Calculated properties

1. CdTe, Bi$_\text{Te}$, 1 of 16 replaced: MACE-MPA-0 (machine-learned potential) substitution energy 1.33 eV
2. Au$_5$CuSn$_6$ (10$\bar{1}$0) surface [P$\bar{3}$m1], 3.8 Å thick film: optB88-vdW (remark: doubtful) density of states within about 0.2 eV of the Fermi level 0.634 states/eV per atom
3. SnF$_2$ (0 0 1) surface [P4$_1$2$_1$2], 15.0 Å thick film: PBE0@PBE calculated band gap 4.69 eV
4. GaTeCl [Pnnm]: PBE+D3(BJ) hole mass (harmonic mean over directions) 0.352 m_e